Computed values

Calculations on an oxygen divacancy in low quartz (SiO$_2$) (spin-1/2 center with charge +1 and roughly C1 symmetry) with PBEsol on HSE06 geometries (remark: this charge is never the stable one) yield a combined contribution of all oxygen atoms to the net spin magnetisation of 0.23 electrons and a combined contribution of all silicon atoms to the net spin magnetisation of 0.77 electrons.
With PBEsol on HSE06 geometries, we obtain for a missing oxygen atom in m-ZrO$_2$ (defect charge +1, S = 1/2, O position (3 × Zr, d$_{avg}$ = 2.09 Å), ~C1 point symmetry) a combined contribution of all oxygen atoms to the net spin magnetisation of 0.33 electrons and a combined contribution of all zirconium atoms to the net spin magnetisation of 0.67 electrons.
With DD-PBE0 on HSE06 geometries, we obtain for an oxygen self-interstitial in tetragonal rutile SnO$_2$ (spin-1/2 center with charge +1 and roughly C1 symmetry) a combined contribution of all oxygen atoms to the net spin magnetisation of 1.00 electrons and a combined contribution of all tin atoms to the net spin magnetisation of 0.00 electrons.
Calculations on interstitial O in cubic Y2O3 (space group Ia-3) (charge -1, spin 1/2, about C1 symmetry) with PBEsol on HSE06 geometries (remark: this charge is never the stable one) yield a combined contribution of all oxygen atoms to the net spin magnetisation of 1.00 electrons and a combined contribution of all yttrium atoms to the net spin magnetisation of 0.00 electrons.
Calculations on a missing zirconium atom in zircon (ZrSiO$_4$) (spin-1/2 center with charge -3, near-Cs symmetry) with HSE06 (remark: this charge is never the stable one; the state is in doubt) yield a combined contribution of all oxygen atoms to the net spin magnetisation of 1.02 electrons, a combined contribution of all silicon atoms to the net spin magnetisation of -0.01 electrons and a combined contribution of all zirconium atoms to the net spin magnetisation of -0.01 electrons.
With DD-PBE0 on HSE06 geometries, we obtain for a missing zinc atom in ZnO (net charge 0, S = 1 spin state, roughly Cs-symmetric) a combined contribution of all oxygen atoms to the net spin magnetisation of 1.96 electrons and a combined contribution of all zinc atoms to the net spin magnetisation of 0.04 electrons.
Calculations on a missing titanium atom in anatase TiO$_2$ (space group I4$_1$/amd, No. 141) (spin-1/2 center with charge -1, near-Cs symmetry) with DD-PBE0 on HSE06 geometries (remark: this charge is never the stable one; the state is in doubt) yield a combined contribution of all oxygen atoms to the net spin magnetisation of 1.02 electrons and a combined contribution of all titanium atoms to the net spin magnetisation of -0.02 electrons.
With r2SCAN on HSE06 geometries, we obtain for a vacancy of Si next to interstitial O in diamond cubic Si (space group Fd-3m) (charge +1, spin 1/2, about C2v symmetry) a combined contribution of all oxygen atoms to the net spin magnetisation of 0.06 electrons and a combined contribution of all silicon atoms to the net spin magnetisation of 0.94 electrons.
With r2SCAN on HSE06 geometries, we obtain for a missing strontium atom in antiferrodistortive SrTiO$_3$ (spin-1/2 center with charge -1 and roughly C1 symmetry) (remark: this charge is never the stable one; some of the distortion may be the host's own) a combined contribution of all oxygen atoms to the net spin magnetisation of 1.09 electrons, a combined contribution of all strontium atoms to the net spin magnetisation of -0.01 electrons and a combined contribution of all titanium atoms to the net spin magnetisation of -0.07 electrons.